{"compound": "LiLu(NO3)4", "space_group": "I-4, tetragonal", "system": "start: r²SCAN", "method": "derived from DFT (r2SCAN)", "Eg (r2SCAN starting point of G0W0) [eV]": 4.21}
{"compound": "copper metasilicate (CuSiO3)", "space_group": "Pmma, orthorhombic", "system": "start: r²SCAN", "method": "DFT (r2SCAN)", "Eg (r2SCAN starting point of G0W0) [eV]": 1.65}
{"compound": "Rb6As2TeSe3S4", "space_group": "Cm, monoclinic", "method": "derived from DFT (r2SCAN)", "Eg (r2SCAN starting point of G0W0) [eV]": 1.75}